TiTaSi4 in F222, Mo substituting for Ti, 1 in 6
functional: PET-OMat-S (machine-learned potential)
substitution energy E_sub: 0.32 eV

Hf2ZrS5Se in P3m1
functional: DFT (PBE)
remark: doubtful: it includes the strain energy of another functional's geometry
formation enthalpy: -1.53 eV per atom

Sn2SeS3 in R-3m
functional: DFT (PBE)
calculated band-gap energy: 0.76 eV

indium monosulfide in P63/mmc, two-dimensional crystal, 2-layer-thick film
functional: PBE0@PBE
valence band maximum below the vacuum level: 6.92 eV

TiRuO4(100) surface in Cmmm, 9.7-Å-thick slab
functional: DFT (PBEsol)
WF: 5.77 eV

tetragonal tungsten(VI) oxide in P4/nmm, neutral missing O atom (next to 1 W), 32-atom simulation cell
functional: r²SCAN+rVV10
remark: doubtful
M_tot per cell: 0.441 Bohr magnetons
largest atomic spin magnetic moment: 0.133 Bohr magnetons

AgInBi in Imm2
functional: PET-MAD-S 1.6 (machine-learned potential)
V/N: 24.8 Å3/atom

Sr3CdIrO6 in R-3c
functional: DFT-LDA
V/N: 13.5 Å3/atom

CdHgZn2S4 in Cm, (010) surface, 9.9 Å film
functional: DFT (PBEsol)
surface energy per unit area: 0.31 J/m^2

hcp nickel(0001) surface in P63/mmc, 10.2-Å-thick slab
functional: DFT (PBEsol)
electronic DOS in a window of about ±0.2 eV centered on the Fermi energy: 2.055 states/eV per atom
spin polarisation in the vicinity of the Fermi level: -83.06 %
largest atomic spin magnetic moment: 0.701 Bohr magnetons

In6C3Te2S in Cm
functional: DFT (PBE)
mean Te–neighbor distance (4 nearest neighbors): 2.895 Å
mean S–neighbor distance (4 nearest neighbors): 2.755 Å

Bi4Sb2Se3Te6 in Cm
functional: PET-OMAD-S+D3(BJ) (machine-learned potential)
compression modulus: 45 GPa